r2SCAN+D3(BJ)-ATM gives a (110) slab of argutite (germanium dioxide) (t_film = 9.4 Å) an E_vac − E_VBM of 8.00 eV.

DFT-r2SCAN gives neutral Li at an interstitial site (Li_{i}) in ZnCd5S3Se3 (P3m1) (48-site supercell) a maximum atomic displacement in the host lattice of 0.139 Å.